Simulation summary

HSE06 ΔSCF on r²SCAN geometries gives the metal atom (of those within 4 Å) whose 1s level changes most at interstitial H (charge +1) in amorphous InGaZnO_x (In/Ga/Zn molar ratio 5/1/6) (remark: not checked against measurements; a learned potential made the glass; some sites include a lasting rearrangement of the glass) a scatter (1σ) of the core-level In 3d binding-energy shift (over 13 sites where that is In) of 0.31 eV. r²SCAN ΔSCF gives a metal with a share of the trapped electrons at an O vacancy holding one H (charge -1; with two electrons trapped on metals) in amorphous InGaZnO4 (cooled at 270 K/ps) (remark: not checked against measurements; a learned potential made the glass; most sites may ionize in a larger cell; some sites aren't minima in HSE06; most sites include a lasting rearrangement of the glass; most sites are probably less stable than at charge +1) a scatter (1σ) of the core-level In 3d binding-energy shift (over 28 sites where that is In) of 0.38 eV. LAK ΔSCF on r²SCAN geometries gives a metal with a share of the trapped electrons at interstitial H (charge -1; with two electrons trapped on metals) in amorphous In-Zn mixed oxide with a molar In-to-Zn ratio of 1:2 (remark: not checked against measurements; a learned potential made the glass; most sites may ionize in a larger cell; most sites include a lasting rearrangement of the glass; most sites are probably less stable than at charge +1) a scatter (1σ) of the core-level In 3d binding-energy shift (over 32 sites where that is In) of 0.27 eV and a scatter (1σ) of the core-level Zn 2p binding-energy shift (over 16 sites where that is Zn) of 0.35 eV. r²SCAN ΔSCF predicts that a metal with a share of the trapped electrons at interstitial H (charge -1; with two electrons trapped on metals) in amorphous InGaZnO_x (In/Ga/Zn molar ratio 1/3/2) (remark: not checked against measurements; a learned potential made the glass; some sites may ionize in a larger cell; some sites include a lasting rearrangement of the glass; most sites are probably less stable than at charge +1) has a scatter (1σ) of the core-level In 3d binding-energy shift (over 27 sites where that is In) of 0.30 eV.